Simulation summary

HSE06 on r2SCAN geometries run on InGaZnO4 in a low-density amorphous state at 4.75 g/cm³, O atom (neighbours Zn at 1.91 Å (which has 4 O), In at 2.07 Å (4 O), In at 2.20 Å (5 O); 2.87 Å from the defect) at an O vacancy (charge 0; the missing O was bonded to 3 In; nearest metals In at 1.8 Å, In at 1.9 Å, In at 2.3 Å, Ga at 3.2 Å and Zn at 3.6 Å) (remark: such values missed their lab check; a learned potential made the glass) finished: ¹⁷O quadrupole coupling C_Q (eQV_zz/h) = 5.04 MHz, electric-field-gradient (EFG) asymmetry η = 0.61